Computed values

| formula | symmetry | case | method | remark | result | observed |
|---|---|---|---|---|---|---|
| Pd₈Si₂P | C2/m | - | hybrid DFT (HSE06) | - | calculated energy gap 0.0 eV | - |
| HfNi₂Si₂(100) slab | I4/mmm | 7.4 Å slab | DFT (r2SCAN) | - | work function 4.7 eV | - |
| Y₅Zn₂Bi | I4/mcm | - | DFT (r2SCAN) | - | electronic density of states near the Fermi level (within about 0.4 eV) 0.799 states/eV per atom | - |
| ordered ScP₀.₂₅As₀.₂₅Sb₀.₅ | P2/m | neutral As self-interstitial, 32 atoms per supercell | DFT (r2SCAN) | - | electronic density of states near the Fermi level (within about 0.4 eV) 0.286 states/eV per atom | - |
| La₂Rh₂In(100) slab | P4/mbm | 11.4 Å slab | optB88-vdW | - | electronic density of states near the Fermi level (within about 0.2 eV) 0.627 states/eV per atom | - |
| BeCu₂Br₄(100) slab | I4̄2m | 11.2 Å slab | DFT (r2SCAN) | - | conduction band minimum below the vacuum level 3.1 eV | - |
| Fe3Al | I4/mmm | (100) surface, 8.0 Å film | hybrid DFT (HSE06) | - | calculated energy gap 0.0 eV | bulk Fe3Al (Fm-3m): band gap 0 eV (metallic, no gap) |
| MgCd2S3 | P-3m1 | (10-10) surface, 13.1 Å film | DFT (r2SCAN) | - | calculated energy gap 1.4 eV | - |
| FePt₅ | P6̄2m | substitutional Ni on the Fe site, 1 in every 6 substituted | r2SCAN+rVV10 | - | electronic density of states near the Fermi level (within about 0.4 eV) 0.916 states/eV per atom; spin polarization around the Fermi energy -22.08 %; cell spin magnetic moment 30.08 μB; max. atomic spin moment ms 3.552 μB | - |
| TaW | P4/nmm | substitutional Sc on the Ta site, 1 in every 16 substituted | DFT (PBEsol) | - | energy of substitution 1.2 eV | - |
| Hf₃Ru₂Ir(110) slab | P4/mmm | 9.2 Å slab | hybrid DFT (HSE06) | - | electronic density of states near the Fermi level (within about 0.2 eV) 0.298 states/eV per atom | - |
| MnCo8 | I4/mmm | - | DFT (PBEsol) | - | magnetization M 1.7 μ_B/atom | - |
| VNiGa | P63/mmc | (10-10) surface, 10.7 Å film | hybrid DFT (HSE06) | - | work function 5.2 eV | - |
| Mg₁₃Mn(110) slab | C2/m | 14.2 Å slab | rMS-RPBEl | not the ground state; doubtful | spin polarization around the Fermi energy -9.56 % | - |
| ordered In₀.₅Al₀.₅P(110) slab | I4̄2d | 6.0 Å slab | WC | - | ionization potential 5.4 eV | - |
| Al₃As₂Sb | Pmn2₁ | substitutional Be on the Al site (next to 4 As), 1 in every 12 substituted | optB88-vdW | doubtful: it includes the strain energy of another functional's geometry | energy of substitution 1.1 eV | - |